Crystal & Case & Functional & Remark & Result \\
\hline
the gas-phase protolysis Sn(CH3O)3Cl + CH3OH → Sn(CH3O)4 + HCl & - & transition-state theory with Eckart tunneling on ωB97M-V//ωB97X-D3(BJ) & this method missed its lab check on rates & log10 of the high-pressure-limit rate constant (cm³ molecule⁻¹ s⁻¹) at 100 °C -20.4; log10 of the high-pressure-limit rate constant (cm³ molecule⁻¹ s⁻¹) at 200 °C -19.2; log10 of the high-pressure-limit rate constant (cm³ molecule⁻¹ s⁻¹) at 300 °C -18.4; log10 of the high-pressure-limit rate constant (cm³ molecule⁻¹ s⁻¹) at 400 °C -17.7 \\
Σ7 (0001) twist grain boundary in hcp Hf & - & r2SCAN meta-GGA & - & largest interstitial void radius, measured to the nearest nucleus 2.28 Å \\
clean (110) surface of tantalum & B atom (in B2H4; bonded to 2 H and B, and to 3 Ta of the surface; one of 2 alike) of reacted B2H6 (split into 2 × BH2 (on Ta) and 2 × H (on Ta)), coverage 0.81 per nm² & r2SCAN on r2SCAN+rVV10 geometries & other products may be lower & Bader effective charge of boron in the ground state 0.33 e; QTAIM charge of B in the presence of the core hole, including the hole's charge -1.01 e; number of electrons gained by the adsorbate on core-hole formation from Bader analysis, which overestimates the charge transfer 0.93 \\
the reaction NH3* → NH2* + H* on Mo(110) precovered with 1.1 PhMe per nm² & 1.75 nm² cell & r2SCAN+rVV10//rev-vdW-DF2 & the same calculation in rev-vdW-DF2 missed its lab check on clean surfaces' barriers & forward barrier E_a,fwd, referenced to the adsorbed reactant 0.68 eV; E_a,rev (from separately adsorbed products) 1.70 eV \\